Crystal & Functional & Mo-Br distance to the leaving ligand in the reactant [Å] & Total Wiberg-Mayer bond order to the leaving ligand & Relaxed force constant of the bond that breaks [N/m] & Bader charge on the leaving ligand in the reactant [e] & Electronic dissociation energy to unrelaxed fragments [kJ/mol] \\
\hline
gas-phase reaction MoBr2 → MoBr + Br & PBE0-D3(BJ) & 2.406 & 0.97 & 206 & -0.53 & 334 \\